Computed values

When Cl substituting for Al at the coincidence interface of RuAl(110) with Si-terminated 3C-SiC(111) (substituting on the most compressed Al site, one solute atom per 1.64 nm², matched at 13:20 surface cells, rotated by 16.1°, SiC strained by 0.8% and -1.3%) is calculated with DFT (r2SCAN) (remark: not checked against measurements; an idealized interface, with no sites tried inside the SiC; the host has moments that may be an artifact), the E_seg relative to a substitutional site in bulk RuAl (negative if bound) is -0.20 eV.
We ran DFT (r2SCAN) on an ordered alloy with B on 1 of 8 Al sites in AlN (space group P63mc) (wurtzite structure, neutral Al7BN8 cell of symmetry P3m1, in shear on (10-10) along [-12-10], other stresses relaxed) (remark: past the peak, where the crystal may have given way) and found that its relative volume change at 13% shear strain is 2.1 %.
When the aqueous conversion of [Ce(C2H4NO2)(H2O)7]²⁺ (tricapped trigonal prismatic, doublet, ligand bound by 2 carboxyl O) to [Ce(C2H4NO2)(H2O)7]²⁺ (square antiprismatic, doublet, ligand bound by 1 carboxyl O) (ligand, in any protonation state: glycinate) is calculated with r²SCAN-D4/SMD//B3LYP-D4 with no outer waters (remark: not checked against measurements; Ce's f orbital was held fixed, which can move it by several kJ/mol), the ΔG° at 25 °C is -2.8 kJ mol⁻¹.
When gaseous MoClBr4 (name: tetrabromochloromolybdenum) is calculated with B2GP-PLYP-D3(BJ)//ωB97X-D3(BJ) (remark: not checked against measurements), the vertical ionization potential is 8.47 eV, the E(neutral) − E(anion) with both at the neutral equilibrium geometry is 3.17 eV, the electron affinity E(optimized neutral) − E(optimized anion) is 3.91 eV and the vertical detachment energy of the anion is 3.91 eV.
We ran HSE06 on r²SCAN geometries on a Ga atom (bonded to 4 O; to 5 O without the defect; 2.43 Å from the defect) at an O vacancy (charge 0; the missing O was bonded to 3 In and 1 Ga; nearest metals In at 1.8 Å, In at 2.0 Å, In at 2.2 Å, Ga at 2.4 Å and Ga at 3.3 Å) in amorphous InGaZnO4 (remark: such values missed their lab check; a learned potential made the glass) and found that its C_Q(⁷¹Ga) is 26.7 MHz.
When Br/MoSi2(110) (atomic adlayer, tetragonal substrate, Mo/Si termination) (slab area 1.25 × 10⁻¹⁴ cm² per cell) is calculated with harmonic free energies on RPBE//rev-vdW-DF2 (remark: not checked against measurements; rough, and ignores reactions), the equilibrium areal density of the adsorbate at 200 °C and a Br2 pressure of 10 Pa is 5.6 per nm², the equilibrium areal density of the adsorbate at 300 °C and a Br2 pressure of 10 Pa is 5.6 per nm² and the equilibrium areal density of the adsorbate at 400 °C and a Br2 pressure of 10 Pa is 5.6 per nm².
We ran harmonic transition-state theory on r²SCAN+rVV10//rev-vdW-DF2 on the reaction MoHCp(CO)3* + O* → MoHCp(CO)2* + CO2* on Mo(110) (remark: the same calculation in rev-vdW-DF2 missed its lab check on barriers; only an estimate, as no saddle converged) and found that its log10 k_fwd (s⁻¹ per site, unit coverages) at 200 °C is -5.6, its log10 k_fwd (s⁻¹ per site, unit coverages) at 300 °C is -2.3, its log10 k_fwd (s⁻¹ per site, unit coverages) at 400 °C is 0.1 and its log10 of the site-normalized backward rate constant in s⁻¹ at unit coverages, 300 °C is 5.3.
We ran HSE06 on r²SCAN+rVV10 geometries on a free-standing HfO2 slab (parent phase: polar orthorhombic Pca21, orientation: (001), cation layers: 6) (bulk polarization along c, both surfaces with 2 HCl adsorbed apiece per 26 Å² cell, surface polarity assigned as cleaved) (remark: not checked against measurements) and found that its parent bulk phase energy with the monoclinic (P21/c) bulk set to zero is 72.4 meV per cation.
We ran LDA on r²SCAN+rVV10 geometries on a short-circuited HfN(111)/AlN(0001)/HfN(111) capacitor with a wurtzite film and N-terminated electrodes (single-domain film of 8 cation layers, sharp interfaces, rocksalt HfN electrodes strained to the film lattice) (remark: the same calculation in HSE06 missed its lab check) and found that its Schottky barrier for electrons Φ_Bn (P away from the contact) is 0.90 eV, its Φ_n (P pointing toward the interface) is 2.49 eV, its hole Schottky barrier height with polarization pointing away from the interface is 3.45 eV and its hole Schottky barrier height with polarization pointing toward the interface is 1.87 eV.
When the reaction SiH3(NiPr2) → SiH2(NiPr2)* + H* (SiH3(NiPr2) = (diisopropylamino)silane) at a full inhibitor layer of butanethiol (bound by BuSH → C4H9S* + ½ H2; 5.7 per nm²), less one molecule per cell, on clean Ru(0001) (1.57 nm² of surface per supercell) is calculated with optB88-vdW//r²SCAN+rVV10 (remark: not checked against measurements; the top may be a constrained point on the way into the layer), the transition-state energy referenced to the reactants at infinite separation is 0.08 eV.
We ran ωB97M-V//ωB97X-D3(BJ) on gaseous Ni(vtms)(CO)2 (name: dicarbonyl(vinyltrimethylsilane)nickel) (remark: not checked against measurements; the double hybrid and the other functionals disagree) and found that its vertical ionization potential is 7.66 eV and its adiabatic ionization energy is 7.07 eV.
When the reaction TaNF3* → TaF3* + N* on N-terminated ε-TaN(10-11) is calculated with rev-vdW-DF2 (remark: this method missed its lab check), the transition-state energy relative to the adsorbed reactant is 3.95 eV.
When the band of the antisymmetric N-H stretch of NH2 bonded to Si (2 modes per cell) at the reacting site after the step N-H* + Hf(NMe2)4 → N-Hf(NMe2)3* + HNMe2 on β-Si3N4(0001) functionalized with NH2 at 6.0/nm² and NH at 6.0/nm² (computational cell 1.5 nm² in area) is calculated with DFT-PBEsol (remark: not checked against measurements; the product may have lower forms), the IR intensity per cell from the dynamic dipole normal to the surface is 0.7 km/mol.
When AlCl3 on the clean rutile SnO2(110) surface (non-dissociative adsorption, θ = 0.78 nm⁻²) is calculated with RPA@PBEsol//r²SCAN+rVV10 (remark: not checked against measurements; partly dissociated, with a bond stretched by over 18%; depends on the slab's thickness; counts from the monomer, though the vapour can be largely dimers), the E_ads (negative for stable adsorption) is -3.06 eV.
We ran ωB97M-V//ωB97X-D3(BJ) on dissociative electron capture by V(SH) in the gas phase to form V⁻ and SH (remark: not checked against measurements) and found that its minimum energy thermochemically required for the reaction at 0 K is 2.68 eV.
When Au_Si in 4H-carborundum (4H, Si(h) site, charge state -1, 2 unpaired electrons, free-carrier scattering neglected, defect concentration 1×10²⁰ cm⁻³) is calculated with HSE06 (partly with r²SCAN force constants) + T-matrix and Boltzmann transport (remark: the same calculation in r2SCAN missed its lab check on dopants that give free carriers; the defect's scattering is probably a little low; leaves out scattering by the defect's spin or reorientation; from a small supercell, whose images affect the defect strongly; the force constants are rough), the lattice thermal conductivity perpendicular to the c axis at 300 K is 104 W/m·K and the c-axis lattice thermal conductivity κ_L at 300 K is 101 W/m·K.
We ran HSE06 on r²SCAN+rVV10 geometries on zincblende Al0.67Sc0.33N containing substitutional Mg (4.17 at.%, cation basis) and O (4.17 at.%, anion basis) (zero pressure, one Al30Sc16Mg2N46O2 SQS) (remark: not checked against measurements) and found that its VBM relative to wurtzite, aligned at the anions is -0.17 eV and its CBO with respect to the wurtzite phase (anion-aligned, positive if higher than in wurtzite) is -0.70 eV.
We ran ωB97M-V//r²SCAN+rVV10 with a CCSD(T) cluster correction on the reaction SiH4(g) + Cl* → H* + SiH3Cl(g) (exchange with a surface group; the two bonds swap partners) at a surface Ge atom on Ge(001)-(2×1)-Cl surface (slab model with a 2.56 nm² lateral cell) (remark: not checked against measurements) and found that its E_ads of the unreacted molecule (negative = bound) is -0.16 eV, its energy change on going from the separated reactants to the separated products is -0.31 eV, its energy of reaction from isolated reactants to adsorbed products, before any product desorbs is -0.57 eV and its E_des (product) is 0.26 eV.
When Mg/1T-TiS2 monolayer with one upper-face S monovacancy (one Mg atom, no substrate) is calculated with HSE06+rVV10 on r²SCAN+rVV10 geometries (remark: not checked against measurements; a trap on the path costs more to leave; assumes that the spin changes freely), the activation energy for passing through the sheet from above, starting from the landing site is 1.53 eV and the through-layer migration barrier for an atom landing on the lower face, relative to its landing site is 2.12 eV.
We ran ωB97X-D3(BJ) on gaseous SnMe3(OH)⁺ (doublet, cation of: hydroxotrimethyltin) and found that its Sn Hirshfeld charge is 0.75 e, its least positive Hirshfeld (stockholder) charge on one coordinated methyl group is 0.05 e, its max. Hirshfeld charge on one Me ligand is 0.28 e, its sum of Hirshfeld atomic charges over the OH ligand is -0.15 e, its Hirshfeld spin population ρ_spin(Sn) is 0.14 and its lowest Hirshfeld ligand spin population ρ_s(CH3) is 0.04.
We ran rev-vdW-DF2 on the (11-21) face of VSi2 (vanadium disilicide) (space group P6_222, #180) (outer planes as cut: VSi2/Si/VSi/VSi2 at depths of 0.0/1.4/1.5/1.8 Å) (remark: not checked against measurements) and found that its specific surface energy is 2.7 J m⁻².
We ran HSE06 on r²SCAN geometries on phosphorus replacing antimony at the intrinsic stacking fault on the (111) plane in GaSb (gallium(III) antimonide) (space group F-43m, #216) (charge state 0) (remark: not checked against measurements) and found that its E_seg at the site nearest the fault plane, negative for binding is 0.023 eV and its E_seg at the most stable site near the fault, negative for binding is 0.003 eV.
When the reaction BH2* → BH* + H* (decomposition of an adsorbed fragment; the group's H moves to a surface Si atom that is three or more bonds from its site, and its B atom bonds to a surface Si atom that is two bonds from its site) at the two atoms of one dimer (Si-BH2 and Si-H) on otherwise clean Si0.5Ge0.5(001)-(2×1) coherently strained to Si (−2.0% strain) (slab model with a 2.36 nm² lateral cell) is calculated with r²SCAN+rVV10 (remark: one random arrangement of the alloy; the surface rearranged as it relaxed), the zero-point vibrational energy correction to the barrier height is -0.13 eV.
We ran scalar-relativistic CCSD(T) on an isolated pair of neutral Mn and Fe atoms (lowest electronic state found, head-on collision, by centre-of-mass energy) (remark: not checked against measurements) and found that its distance of closest approach at 1 eV is 2.016 angstrom, its distance of closest approach at 30 eV is 1.112 angstrom, its distance of closest approach at 100 eV is 0.895 angstrom, its distance of closest approach at 300 eV is 0.698 angstrom, its distance of closest approach at 1000 eV is 0.512 angstrom and its distance of closest approach at 3000 eV is 0.355 angstrom.